Simulation summary

amorphous In-Zn oxide (In:Zn = 1:2), Zn atom (neighbours O at 1.99, 2.00, 2.04, 2.10 and 2.29 Å; nearest metal Zn at 2.57 Å), defect-free, quenched sample 6; LAK ΔSCF on r2SCAN geometries (remark: not checked against measurements; a learned potential made the glass); ΔBE(Zn 2p) relative to the Zn mean in the defect-free film 0.00 eV